Simulation summary

We ran DFT (r2SCAN) on Ti₃V in Fm3̄m and found that its Ti 3d projected DOS at the Fermi level (states/eV per Ti atom) is 0.76 and its V 3d projected DOS at the Fermi level (states/eV per V atom) is 0.37. When La₂Y₂Co in C2/m is calculated with DFT (r2SCAN), the La 5d projected DOS at the Fermi level (states/eV per La atom) is 1.21, the La 4f projected DOS at the Fermi level (states/eV per La atom) is 0.12, the Y 4d projected DOS at the Fermi level (states/eV per Y atom) is 1.03 and the Co 3d projected DOS at the Fermi level (states/eV per Co atom) is 0.33. When HfCuGe in P6₃/mmc is calculated with DFT (r2SCAN), the Hf 5d projected DOS at the Fermi level (states/eV per Hf atom) is 0.64, the Cu 3d projected DOS at the Fermi level (states/eV per Cu atom) is 0.076, the Ge 4s projected DOS at the Fermi level (states/eV per Ge atom) is 0.007 and the Ge 4p projected DOS at the Fermi level (states/eV per Ge atom) is 0.12. We ran DFT (r2SCAN) on Ni₂Pt₃Ag in P3̄m1 and found that its Ni 3d projected DOS at the Fermi level (states/eV per Ni atom) is 0.68, its Pt 5d projected DOS at the Fermi level (states/eV per Pt atom) is 0.57 and its Ag 4d projected DOS at the Fermi level (states/eV per Ag atom) is 0.060.